ωB97M-V//ωB97X-D3(BJ) run on gaseous CrOF2, name: difluorooxochromium finished: Cr(3d) character of the hole left by vertical ionisation = 73 %, F(2p) character of the hole left by vertical ionisation = 9 %, Cr(4s) character of the hole left by vertical ionisation = 7 %, O(2p) character of the hole left by vertical ionisation = 7 %, ionized-orbital character not attributable to occupied free-atom shells (vertical ionization) = 5 %, √⟨r²⟩ of the orbital emptied upon vertical ionization = 1.1 angstrom
HSE06 on r²SCAN geometries run on amorphous-phase Ga2O3, Ga atom (neighbours O at 1.82, 1.83 and 1.83 Å; nearest metal Ga at 2.61 Å; 4.83 Å from the defect) with the most spin in its sphere at an O vacancy holding one H (charge 0; as H on metal; the missing O was bonded to 3 Ga; nearest metals Ga at 1.7 Å, Ga at 1.8 Å, Ga at 2.4 Å, Ga at 3.0 Å and Ga at 3.2 Å) (remark: not checked against measurements; a learned potential made the glass; this method's Ga and In couplings were 30 to 70% too small in two measured radicals; the isotropic part lacks core polarization; this form is never the stable one in HSE06) finished: isotropic hyperfine coupling a_iso of gallium-69 = 1143 MHz, principal value of A(⁶⁹Ga) with the smallest magnitude = 1076 MHz, intermediate-magnitude principal value of the ⁶⁹Ga hyperfine tensor = 1077 MHz, ⁶⁹Ga HFC tensor principal value of greatest magnitude = 1276 MHz
r²SCAN+rVV10 run on fluorinated silicate glass (SiOF) containing 7 at.% F (Si36F8O68 cell), one He atom, site of lowest insertion energy in one supercell, nearest atom of the unperturbed glass 3.12 Å from its center, tightest contact He–O 3.14 Å, thermal motion neglected (remark: the glass is a bond-switching model) finished: maximum guest harmonic frequency in the frozen-host approximation = 90 cm⁻¹, 2nd highest harmonic normal-mode frequency of the gas species with the glass network fixed = 60 cm⁻¹
PBEsol ΔSCF on r²SCAN+rVV10 geometries run on gaseous tetrachlorooxomolybdenum (MoOCl4), O atom (bonded to Mo), isolated molecule (remark: its lab check passed, but lacked some of these elements) finished: oxygen 1s ionisation energy referred to the vacuum level and calibrated against one measured line = 539.12 eV, ΔBE(O 1s) vs. gas-phase H2O (reference O bonded to 2 H) = -0.79 eV
r²SCAN+rVV10 run on amorphous Ta2O5 with a surface OH concentration of 4.7 × 10¹⁴ cm⁻², etch step *Ta + *OH + HF(g) → *Ta-F + H2O(g) (HF turning OH into H2O), at a site with one Ta that starts bonded to O at 1.88, O at 1.93, O at 1.98, O at 2.01, O at 2.02 and O at 2.14 Å, 1.27 nm² cell (remark: not checked against measurements; a better way to the gas may need less; a higher saddle may lie on the way; one patch of a glass that a learned potential made; the saddle covers only a later part of the step; the surface is metastable, as it has a lower form) finished: overall Ea (max. rise from any state to a later one, incl. desorption) = 1.33 eV
r²SCAN on r²SCAN+rVV10 geometries run on free-standing Hf0.5Zr0.5O2 slab (parent phase: monoclinic P21/c, orientation: (011), cation layers: 8), 4 H2O adsorbed on each side of the slab per 38 Å² cell, alternating Hf and Zr cation planes (remark: not checked against measurements; some molecules are loosely bound and turn easily; sensitive to the arrangement of H) finished: magnitude of the vacuum potential step across the slab = 0.05 eV
ωB97M-V//PBE0-D3(BJ) run on gas-phase reaction CH3 → CH2 + H finished: bond strength as the dissociation enthalpy at T = 298 K = 462.4 kJ/mol, reaction free energy at 298 K and 1 bar = 428 kJ/mol, reaction free energy at 500 K and 1 bar = 404 kJ/mol, reaction free energy at 700 K and 1 bar = 379 kJ/mol
r²SCAN + T-matrix and Boltzmann transport run on monoclinic hafnium oxide (space group P2_1/c), oxygen vacancies, four-coordinate oxygen site, q = +2, defect density 1 × 10²⁰ cm⁻³, RTA at 300 K without phonon-carrier scattering (remark: this method missed its lab check on dopants that give free carriers; the defect's scattering is probably a little low; the host's anharmonic force constants fit less well than usual; a lower structure may have been missed; this charge state may not be the stable one) finished: frequency below which phonons carry 50% of the heat = 2.1 THz, phonon mean free path (MFP) at which cumulative κ reaches 50% of the total = 37 nm
r²SCAN ΔSCF on r²SCAN+rVV10 geometries run on a-SiO2 with OH coverage of 4.1 nm⁻², C atom (in a molecule with no bond to the surface; bonded to H, 2 C and Hf; one of 10 alike) of intact adsorbed HfCp2Me2, surface concentration Γ = 0.69 nm⁻² (remark: not checked against measurements; one small patch, and a learned potential made the glass; the surface is metastable, as it has a lower form) finished: core-level C 1s binding-energy shift (relative to C bonded to H, 2 C and Hf in gaseous HfCp2Me2) = -0.37 eV, initial-state part of the C 1s shift (relative to C bonded to H, 2 C and Hf in gaseous HfCp2Me2) = 0.22 eV, final-state (screening) part of the C 1s shift (relative to C bonded to H, 2 C and Hf in gaseous HfCp2Me2) = -0.59 eV
scalar-relativistic r²SCAN run on isolated Sc⁰–Kr⁰ atom pair, most stable electronic state found finished: energy spacing of the two most stable electronic configurations identified at an interatomic distance of 0.25 Å = 0.02 eV, energy spacing of the two most stable electronic configurations identified at an interatomic distance of 0.3 Å = 0.02 eV, energy spacing of the two most stable electronic configurations identified at an interatomic distance of 0.35 Å = 0.10 eV, energy spacing of the two most stable electronic configurations identified at an interatomic distance of 0.7 Å = 0.70 eV, energy spacing of the two most stable electronic configurations identified at an interatomic distance of 0.9 Å = 0.08 eV, energy spacing of the two most stable electronic configurations identified at an interatomic distance of 1 Å = 0.47 eV
RPBE//rev-vdW-DF2 run on reaction Mo((CH3)3CN)2(N(CH3)2)2(NH2)* → Mo((CH3)3CN)2(HN(CH3)2)(N(CH3)2)(NH)* on Mo/N-terminated β-Mo2N(001) (remark: the program warned about an electronic state; a much lower path may exist) finished: ETS − EIS, with the adsorbed reactant as initial state = 1.38 eV
r²SCAN+rVV10 run on amorphous Si52N56H16 (a model of Si-rich SiN:H at 13 at.% H concentration), reaction Si-N + H2 → Si-H + H-N of one molecule with one Si-N bond, local geometry of one bond selected for a low transition state: length 1.85 Å, Si–N–Si angles involving it 110° and 131°, 4 N nearest neighbours at the attacked Si, 3 Si at the leaving N (remark: not checked against measurements; the glass is a bond-switching model) finished: energy of the pre-reaction complex relative to the gas-phase molecule and the bare glass = -0.11 eV
r²SCAN+rVV10 run on hydroxylated α-Al2O3(0001) surface with 15.3 bridging OH groups per nm², band of the bend of OH bonded to two Al (mixed with the Al-O stretch of OH bonded to two Al; the 4th highest in wavenumber of 4 such; one mode per cell) at the reacting site after the step O-H* + O-MoF5* → (O)2MoF4* + HF (earlier: MoF6 binds at O-H and loses F as HF), cell covering 1.4 square nanometres (remark: not checked against measurements; the product may have lower forms; less sure, as it couples to atoms that were held) finished: out-of-plane IR intensity per cell = 2.1 km/mol
rev-vdW-DF2 run on β-Si3N4(0001) with 6.0 NH2 and 6.0 NH per nm², band of the symmetric N-H stretch of weakly hydrogen-bonded NH2 bonded to Si (2 modes per cell) at the reacting site after the step N-MoF5* + N2H4 → N-MoF4(NHNH2)* + HF (earlier: MoF6 binds at N-H and loses F as HF; one surface proton had also moved), 1.5 nm² cell (remark: the product may have lower forms) finished: average length of the bonds undergoing the stretching vibration = 1.021 angstrom
r²SCAN+rVV10//rev-vdW-DF2 run on the reaction TiCl4(g) + 5/2 [AlI3]2(g) + 7/2 H2(g) → TiAl(s) + 4 AlClI2(g) + 7 HI(g) (remark: this method missed its lab check, putting depositions too far uphill) finished: electronic reaction energy ΔEr = 9.47 eV, free energy change of the reaction at 200 °C, 1 bar of each gas = 5.97 eV, free energy change of the reaction at 300 °C, 1 bar of each gas = 5.32 eV, free energy change of the reaction at 400 °C, 1 bar of each gas = 4.68 eV
PBE0-D3(BJ) run on gaseous Ta(NEt2)5 finished: shortest Ta-N bond length (center to ligand) = 1.985 angstrom, longest center-to-ligand Ta-N distance = 2.065 angstrom, IAO charge on the central Ta = 1.52 e, QTAIM charge on the central Ta = 2.69 e